DFT results

Calculations on TaNb2VO10 (Cm) (at 2 gigapascals) with DFT-r2SCAN (remark: doubtful) yield a m_e* of 0.69 m_e.

With DFT-r2SCAN, we obtain for In2Al2As3Sb (Fmm2) a m_e* of 0.08 m_e.

Calculations on CaTiSeO6 (P312) with DFT-HSE06 yield a formation energy of -2.1 eV/atom.

With EAM (force field), we obtain for CoAu2Ni2 (I4mm) an average volume per atom of 13 Å^3/atom.